| Compound | Space group | Case | Theory | Remark | Result |
|---|---|---|---|---|---|
| CdSnAs2 (cadmium tin diarsenide) | No. 156 | P = 2 GPa | r²SCAN | - | N(E) within ~0.2 eV of E_F 0.138 states/eV per atom |
| Hg (quicksilver) | No. 191 | - | LDA | doubtful | N(E) within ~0.2 eV of E_F 0.165 states/eV per atom |
| SnTiSe4 | - | free-standing 2D crystal, -1.5% equibiaxial in-plane strain | PBE | - | N(E) within ~0.2 eV of E_F 0.196 states/eV per atom |
| NiAs-type nickel monoantimonide | - | +1.5% (0001) biaxial strain, out-of-plane dimension fixed | PBE | - | N(E) within ~0.2 eV of E_F 0.618 states/eV per atom; mean magnitude of the group velocity on the Fermi surface 5.914 10⁵ m/s; strain energy 6.200 meV per atom; average in-plane normal stress (+ tensile, − compressive) 3.512 GPa |
| ZrWC | P3m1 | - | PBE | - | N(E) within ~0.2 eV of E_F 0.525 states/eV per atom; mean magnitude of the group velocity on the Fermi surface 2.087 10⁵ m/s |
| TiZrH2 | No. 47 | +3% strain along the [010] axis, no transverse cell relaxation | r²SCAN | - | N(E) within ~0.2 eV of E_F 0.493 states/eV per atom; mean magnitude of the group velocity on the Fermi surface 3.170 10⁵ m/s |
| Pt2GeSi | No. 26 | sheared by +1.12% between the [001] and [100] axes | PBEsol | - | N(E) within ~0.2 eV of E_F 0.233 states/eV per atom; strain energy 0.363 meV per atom; shear stress τ 0.671 GPa |
| MnCo | No. 166 | - | LDA | doubtful | N(E) within ~0.2 eV of E_F 1.621 states/eV per atom; mean magnitude of the group velocity on the Fermi surface 3.282 10⁵ m/s |
| TaMoS4 | No. 187 | - | PBE | - | N(E) within ~0.2 eV of E_F 0.387 states/eV per atom |
| AlAuTeSe | No. 129 | - | PBEsol | - | N(E) within ~0.2 eV of E_F 0.256 states/eV per atom |
| AlTaTiC | No. 164 | - | r²SCAN | - | N(E) within ~0.2 eV of E_F 0.265 states/eV per atom |
| ScNi | No. 221 | - | LDA | - | N(E) within ~0.2 eV of E_F 0.620 states/eV per atom; mean magnitude of the group velocity on the Fermi surface 6.287 10⁵ m/s |
| NiPtGe2 | No. 26 | - | AM05+SOC | - | N(E) within ~0.2 eV of E_F 0.304 states/eV per atom |
| Ga6W2Nb | No. 21 | lattice fixed to that of NbW2Al6 | PBEsol | - | N(E) within ~0.2 eV of E_F 0.676 states/eV per atom |
| CuPd3 | No. 65 | +1.6% (001) biaxial strain, out-of-plane dimension fixed | PBEsol | - | N(E) within ~0.2 eV of E_F 1.153 states/eV per atom; mean magnitude of the group velocity on the Fermi surface 3.249 10⁵ m/s; average in-plane normal stress (+ tensile, − compressive) 6.425 GPa |
| TaW5Mo2 | Pm | -1% biaxial strain in the (010) plane | PBEsol | - | N(E) within ~0.2 eV of E_F 0.456 states/eV per atom; strain energy 5.055 meV per atom; average in-plane normal stress (+ tensile, − compressive) -5.109 GPa |